Relaxed structures from a DFT study of P on Si's site next to Ti on Si's site in Si3N4 (P63/m)

They can include metastable forms, forms that only their symmetry keeps from distorting, and reference structures, such as a clean host or a free molecule. Many lattices were held, and may come from another functional. Learned potentials proposed many of the starting structures, and made any amorphous part.

A supercell with the defect (96 N, 1 P, 70 Si and 1 Ti atoms, net moment 1 μB), relaxed in HSE06:
168
Lattice="0 -13.173 0 11.4082 -6.5865 0 -3.8027 6.5865 11.6245" pbc="T T T"
N 8.637 -15.36 0.716
Si 5.453 -14.716 0.725
Si 10.036 -14.333 0.718
Ti 2.545 -14.191 0.744
N 5.137 -12.988 0.723
N 1.379 -11.254 0.712
N 8.989 -11.198 0.721
Si -0.2 -10.515 0.723
Si 7.398 -10.503 0.726
N 0.008 -8.792 0.725
N 7.615 -8.789 0.722
N 4.827 -8.74 0.729
Si 1.592 -8.1 0.728
Si 9.213 -8.116 0.727
Si 6.242 -7.74 0.733
N 1.402 -6.376 0.725
N 9.03 -6.388 0.725
N 5.19 -4.707 0.734
Si 3.628 -3.952 0.732
N 3.962 -2.306 0.704
N 0.948 -2.182 0.735
N 10.4 -17.588 2.183
Si 7.839 -15.859 2.177
N 6.281 -15.115 2.192
N 9.991 -13.38 2.166
Si 5.159 -12.017 2.182
Si 9.821 -11.652 2.176
Si 2.217 -11.614 2.223
N 6.585 -11.016 2.171
N 3.811 -10.941 2.176
Si 4.021 -9.237 2.181
N 10.021 -8.57 2.194
N 2.429 -8.545 2.178
N 6.228 -6.808 2.195
Si 1.382 -5.428 2.183
Si 9 -5.442 2.182
Si 6.03 -5.089 2.187
N 0 -4.398 2.197
N 2.796 -4.426 2.182
N 7.619 -4.4 2.18
Si 0.212 -2.673 2.182
N 2.421 -13.269 2.413
N 8.641 -15.363 3.631
Si 5.398 -14.688 3.628
Si 10.025 -14.322 3.616
N 5.22 -12.963 3.635
N 8.976 -11.213 3.628
Si -0.218 -10.478 3.641
Si 7.389 -10.511 3.628
N -0.006 -8.765 3.63
N 4.822 -8.751 3.639
N 7.605 -8.797 3.644
Si 1.591 -8.105 3.633
Si 9.195 -8.118 3.64
Si 6.235 -7.749 3.644
N 1.409 -6.381 3.635
N 9.02 -6.389 3.638
N 5.184 -4.62 3.63
Si 3.596 -3.909 3.631
N 1.378 -11.121 3.669
N 1.02 -2.185 3.656
N 3.806 -2.194 3.654
Si 2.417 -1.146 3.715
Si 5.178 -12.02 5.086
Si 2.204 -11.648 5.101
N 3.8 -10.977 5.091
N 6.582 -10.999 5.084
Si 4.012 -9.261 5.085
N 2.431 -8.548 5.086
N -1.414 -6.791 5.072
N 6.202 -6.793 5.092
Si 1.381 -5.431 5.084
Si 8.985 -5.437 5.086
Si -1.594 -5.065 5.078
Si 6.012 -5.069 5.085
N -0.004 -4.396 5.099
N 2.788 -4.414 5.087
N 7.604 -4.397 5.085
Si 0.211 -2.679 5.098
Si 7.812 -2.684 5.07
N -1.379 -1.979 5.098
N 6.234 -1.967 5.084
N -1.025 2.178 5.091
N 2.375 -0.2 5.164
N 8.624 -15.358 6.52
N 5.212 -12.967 6.54
N 8.969 -11.226 6.534
Si -0.212 -10.504 6.539
Si 7.386 -10.501 6.535
N 0.001 -8.787 6.531
N 4.816 -8.756 6.539
N 7.604 -8.785 6.546
Si 1.593 -8.106 6.532
Si 9.196 -8.109 6.545
Si -1.382 -7.767 6.488
Si 6.224 -7.741 6.541
N 1.401 -6.383 6.539
N 9.017 -6.382 6.543
N 5.179 -4.61 6.537
Si 3.591 -3.907 6.538
Si 5.395 -1.518 6.536
N 1.371 -11.195 6.558
N 1.018 -2.192 6.561
N 3.802 -2.191 6.558
Si 2.412 -1.155 6.585
Si 5.175 -12.018 7.991
N 3.795 -10.975 7.996
N 6.573 -10.992 7.987
Si 4.011 -9.261 7.989
N 2.415 -8.559 7.993
N -1.433 -6.833 7.968
N 6.198 -6.782 7.988
Si 1.385 -5.43 7.986
Si -1.606 -5.057 7.989
Si 6.013 -5.059 7.989
N -0.01 -4.408 7.998
N 2.783 -4.413 7.99
N 7.609 -4.383 7.994
Si 0.205 -2.685 8.005
Si 7.82 -2.674 7.968
N -1.376 -1.973 7.998
N 6.243 -1.963 7.99
N 2.381 -0.198 8.027
Si -2.424 1.152 7.994
Si 2.203 1.529 8.007
N -1.026 2.185 7.996
Si 7.374 -10.475 9.435
N 4.834 -8.764 9.431
N 7.599 -8.765 9.446
N -0.063 -8.732 9.408
Si 1.597 -8.083 9.442
P -1.396 -7.727 9.365
Si 6.224 -7.727 9.441
N 1.416 -6.371 9.439
N -2.441 -4.559 9.412
N 5.176 -4.618 9.441
Si 3.589 -3.92 9.446
N 3.801 -2.205 9.441
Si -2.213 -1.52 9.448
Si 5.389 -1.523 9.438
N -2.391 0.206 9.444
N 5.21 0.203 9.44
N -2.732 4.443 9.419
N 1.019 -2.182 9.452
Si 2.424 -1.164 9.458
N 1.37 2.01 9.46
Si -0.231 2.676 9.452
N -1.382 -6.726 10.593
Si -1.588 -5.038 10.846
Si 5.189 -12.025 10.897
N 3.808 -10.982 10.892
N 6.588 -10.998 10.891
Si 4.033 -9.268 10.883
N 2.465 -8.53 10.87
N 6.198 -6.786 10.896
Si 1.368 -5.429 10.898
Si 6.02 -5.058 10.892
N 0.003 -4.375 10.899
N 2.785 -4.427 10.902
N 7.612 -4.381 10.862
Si 0.214 -2.662 10.909
Si 7.822 -2.661 10.925
N -1.375 -1.966 10.901
N 6.232 -1.969 10.876
N 2.413 -0.213 10.897
Si -2.423 1.158 10.896
Si 2.22 1.508 10.903
N -1.015 2.17 10.9
